First-principles data

PBEsol predicts that AuAg2Te2 (C2/m) (-1.2% biaxial strain parallel to (010)) has an atomic volume of 22.9 Å3/atom.
PBEsol gives HfNiCuAl (P-3m1) an atomic volume of 14.4 Å3/atom.
PET-MAD-S 1.6+D3(BJ) (machine-learned potential) gives CdHg4Se5 (I-4) an atomic volume of 29.1 Å3/atom.
MACE-MPA-0+D3(BJ) (machine-learned potential) gives GaYN2 (P-3m1) an atomic volume of 14.2 Å3/atom.
PBEsol predicts that MgZn7Se8 (I-42m) has an atomic volume of 22.9 Å3/atom.
HSE06 predicts that K4Na2AsBi (P-6m2) has an atomic volume of 36.1 Å3/atom.
LDA gives SiGe (I-4m2) an atomic volume of 16.3 Å3/atom.
PBEsol gives Al3N2As (I-4m2) an atomic volume of 13.7 Å3/atom.
r2SCAN+D3(BJ) gives C16H20S2 (P-1) (pressure: 1 GPa) an atomic volume of 8.5 Å3/atom.
r²SCAN predicts that Sc3Au2Zn (P4/mmm) has an atomic volume of 19.1 Å3/atom.
PET-OMat-S (machine-learned potential) gives Sc3SiS2 (Immm) (-1% biaxial strain parallel to (001)) an atomic volume of 18.5 Å3/atom.
r2SCAN+D3(BJ)+SOC predicts that PtN2 (Pa-3) (-0.8% biaxial strain in the (001) plane) has an atomic volume of 9.1 Å3/atom.